KCoS2 [R3m] was studied in PBEsol, where its frequency of the lowest Γ-point optical mode (negative values denote imaginary frequencies) equals 115.7 cm-1. In1 Rh2 Zn1 [P4/mmm] (+1% biaxial strain parallel to (110)) was studied in PET-OMat-S (machine-learned potential), where its frequency of the lowest Γ-point optical mode (negative values denote imaginary frequencies) equals 113.1 cm-1. Within HSE06, Ag1 As2 Ga3 Se2 [P-4m2] (+1.2% biaxial strain parallel to (110)) is found to have a frequency of the lowest Γ-point optical mode (negative values denote imaginary frequencies) of 36.53 cm-1. Experiment gives CaSiO3 (wollastonite, P-1) a refractive index of 1.632 (at 589 nm, single listed value) and a size of the birefringence of 0.014 (at 589 nm, gamma minus alpha). Within r²SCAN+D3(BJ), cubic CaSiO3 perovskite [Pm-3m] is found to have a frequency of the lowest Γ-point optical mode (negative values denote imaginary frequencies) of 240.5 cm-1, a direction-averaged optical dielectric constant of 3.545, a direction-averaged n(0) of 1.883 and a birefringence Δn (n_e − n_o) of 0.000. As1 O1 Ta1 [P21/c] was studied in r2SCAN, where its frequency of the lowest Γ-point optical mode (negative values denote imaginary frequencies) equals 43.71 cm-1. Cu2 Fe1 Ga4 [I4/mmm] (-3% biaxial strain parallel to (100)) was studied in HSE06, where its frequency of the lowest Γ-point optical mode (negative values denote imaginary frequencies) equals 68.89 cm-1. Al3 Ca3 Ir1 Si2 [P-62m] was studied in PBEsol, where its frequency of the lowest Γ-point optical mode (negative values denote imaginary frequencies) equals 114.2 cm-1, its phonon-limited basal-plane resistivity at 300 K equals 39.72 μΩ-cm, its c-axis ρ_e-ph at 300 K equals 81.61 μΩ-cm, its dimensionless electron–phonon coupling λ_el-ph equals 0.568 and its electron MFP at 300 K equals 4.012 nm. RhAs [P63/mmc] (on the lattice of RhSb) was studied in PBEsol, where its frequency of the lowest Γ-point optical mode (negative values denote imaginary frequencies) equals -80.33 cm-1. Within r2SCAN, Pt1 Ru1 [R-3m] is found to have a frequency of the lowest Γ-point optical mode (negative values denote imaginary frequencies) of 58.15 cm-1. Within rVV10, Mn1 Ru1 Te4 [P2/m] is found to have a frequency of the lowest Γ-point optical mode (negative values denote imaginary frequencies) of 34.99 cm-1. Within r2SCAN, In2Al5Sb4As3 [R3m] (at 1 GPa) is found to have a frequency of the lowest Γ-point optical mode (negative values denote imaginary frequencies) of 28.03 cm-1. Within PBEsol, LaAuGe2 [R-3m] is found to have a frequency of the lowest Γ-point optical mode (negative values denote imaginary frequencies) of 91.55 cm-1, a phonon-limited basal-plane resistivity at 300 K of 24.52 μΩ-cm, a c-axis ρ_e-ph at 300 K of 33.56 μΩ-cm, a dimensionless electron–phonon coupling λ_el-ph of 0.239 and an electron MFP at 300 K of 12.59 nm.